We ran r²SCAN on the (130) face of AsS4Sc4 (I4/m) and found that its work function is 3.70 eV.
We ran r²SCAN on the (21-3) surface of Pt6Si5 (P21/m) and found that its work function is 5.10 eV.
We ran r²SCAN on the (40-1) face of MoNb2Ti3 (C2/m) and found that its work function is 3.56 eV.
When the (211) face of Ge3V5 (I4/mcm) is calculated with r²SCAN, the work function is 4.51 eV.
When the (332) surface of Zr4CuAl (I422) is calculated with r²SCAN, the work function is 3.93 eV.
When the (110) face of CsSn6Te8 (Immm) is calculated with r²SCAN+rVV10, the work function is 4.05 eV.
When the (110) face of Ir3Pa (Pm-3m) is calculated with r²SCAN, the work function is 4.00 eV.
When the (221) face of B4CrHf (Cmmm) is calculated with GGA-PBEsol, the work function is 4.53 eV.